compound, symmetry, system, functional, remark, substitutional energy [eV]
tetragonal SnCdCu₂Te₄, "I4̄2m, #121", "P_Cd, 1/4 substitution", r²SCAN+D3(BJ), -, 2.82
hexagonal Zn₂Ta, "P6₃/mmc, #194", "In_Zn (6-fold site), 1/24 substitution", r²SCAN+SOC, doubtful: it includes the strain energy of another functional's geometry, 0.52
tetragonal BiInPt₅, "P4/mmm, #123", "Cd_Bi, 1/4 substitution", optB88-vdW, doubtful: it includes the strain energy of another functional's geometry, -0.39
rhombohedral NiRu₃Sc₂, "R3̄m, #166", "Mn_Sc, 1/8 substitution", GGA-PBEsol, -, 2.22
Sb4SeTe5, Cm, "Br substituting for Te (site 3 of 5), 1 in 15", PET-OMAD-S+D3(BJ) (machine-learned potential), -, -0.63
SrScAgTe3, P21/m, "Cu substituting for Ag, 1 in 4", HSE, -, -0.04
monoclinic Co₃Zr₂Si₄, "P2₁/c, #14", "Ta_Zr, 1/8 substitution", GGA-PBEsol, -, 0.91
hexagonal Al₅Co₂, "P6₃/mmc, #194", "Pd_Al (next to 6 Al and 6 Co), 1/20 substitution", BLYP, doubtful: it includes the strain energy of another functional's geometry, 0.15
AuCu7Sn8, P2/m, "Bi substituting for Sn (site 3 of 3), 1 in 16", r²SCAN, -, 0.37
monoclinic Nb₃AgO₈, "Cm, #8", "S_O (site 7 of 8), 1/24 substitution", MACE-MPA-0+D3(BJ) (machine-learned potential), -, 3.80
monoclinic MnMg₂O₃, "C2/m, #12", "In_Mg, 1/8 substitution", r²SCAN+rVV10, doubtful: it includes the strain energy of another functional's geometry, 5.30
monoclinic HCuOF, "P2₁/c, #14", "Zn_Cu, 1/8 substitution", SevenNet-0 (machine-learned potential), -, -2.10
triclinic MoNbS₃Se, "P1, #1", "I_Se, 1/6 substitution", r²SCAN, doubtful: it includes the strain energy of another functional's geometry, 0.11
monoclinic GaCsS₃, "P2₁/c, #14", "In_Ga, 1/8 substitution", MACE-MPA-0 (machine-learned potential), -, 0.63
cubic Ga₃AlRh₄Li₈, "P4̄3m, #215", "Cd_Ga, 1/6 substitution", MS-PBEl, doubtful: it includes the strain energy of another functional's geometry, 1.12
monoclinic AuSrSbSe₃, "P2₁/m, #11", "Na_Sr, 1/4 substitution", HSE, doubtful: it includes the strain energy of another functional's geometry, 2.29